Simulation summary

Sc8CS4 (space group R-3m) by r2SCAN → elastic shear modulus 54 GPa, E 134 GPa
(310) LuAg4 surface (space group I4/m) by r2SCAN → electron work function 3.94 eV